Computed values

Compound  Space group  Theory  Remark  Mixing energy relative to Co5Al3 and Ni5Al3 in the Cmmm structure [meV atom⁻¹]
Co4NiAl3  Cmmm  EAM (force field)  doubtful: the cell and its end members may not have kept one structure  -14.19